orthorhombic ordered Hf0.25Ti0.75O2 (No. 21), +1.5% (100) biaxial strain by GFN1-xTB (tight binding) => theoretical smallest direct gap 1.618 eV
TiNbC2 (P4/mmm) by PET-OMat-S (machine-learned potential) (remark: without LO-TO splitting) => top optical phonon 596 cm⁻¹
Cu2In2SSe3 (C2), +4.5% biaxial strain in the (100) plane by LDA => energy relative to the unstrained cell 17.85 meV/atom, mean in-plane stress, positive in tension 2.786 GPa
monoclinic Sr2RuSnO6 (No. 12) by PBEsol => volume 12.7 Å³ per atom